| compound | space group | functional | remark | result |
|---|---|---|---|---|
| Ti3SiC | Cmcm, #63 | r2SCAN | - | crystal density 4.51 g cm⁻³; formation energy with respect to competing phases 8 meV/atom; cohesive energy Ec 6.13 eV atom⁻¹; density of states at the Fermi energy 0.61 per eV per atom |
| PrPdSb | P63/mmc, #194 | r2SCAN | 4f moments left out | magnetic moment per atom 0.00 μ_B/atom |
| perovskite Ti3AlC | - | r2SCAN | - | elongation of the crystal's equilibrium form 1; ECS flatness 1; surface area fraction of the dominant form on the equilibrium crystal shape 65 %; weighted surface energy γ̄ (Wulff shape) 2.27 J m-2; 5 nm particle formation energy -0.397 eV atom⁻¹; Wulff shape sphericity Ψ 0.92 |
| Be2ZrTiTe2 | Amm2 | r2SCAN+rVV10 | - | crystal density 5.84 g cm⁻³; formation energy with respect to competing phases 68 meV/atom; cohesive energy Ec 4.57 eV atom⁻¹; density of states at the Fermi energy 0.27 per eV per atom |